Simulation summary

| formula | space group | theory | result |
|---|---|---|---|
| monoclinic Mg₃Pd₆Zn | P2₁/m | r²SCAN | per-atom electron population of the occupied Pd(4d) states 9.6; centre of gravity of the occupied Pd 4d states with respect to the Fermi energy -2.94 eV; per-atom electron population of the occupied Zn(3d) states 10; centre of gravity of the occupied Zn 3d states with respect to the Fermi energy -7.27 eV |
| trigonal VMo₃Ga₂C₂ | P3m1 | r²SCAN | per-atom electron population of the occupied Ga(4p) states 2.1; centre of gravity of the occupied Ga 4p states with respect to the Fermi energy -3.68 eV; per-atom electron population of the occupied C(2p) states 3.1; centre of gravity of the occupied C 2p states with respect to the Fermi energy -5.50 eV |
| tetragonal ThPuS₄ | P4/mmm | r²SCAN | per-atom electron population of the occupied Th(6d) states 2.1; per-atom electron population of the occupied Th(5f) states 0.7; occupied Th 5f band centre relative to the VBM -1.50 eV; per-atom electron population of the occupied Pu(6d) states 2.2; per-atom electron population of the occupied Pu(5f) states 5.1; occupied Pu 5f band centre relative to the VBM -1.30 eV |
| tetragonal ZrTi₂GaC | P4/mmm | r²SCAN | per-atom electron population of the occupied Ga(4p) states 2.6; centre of gravity of the occupied Ga 4p states with respect to the Fermi energy -2.34 eV; per-atom electron population of the occupied C(2p) states 3.4; centre of gravity of the occupied C 2p states with respect to the Fermi energy -3.70 eV |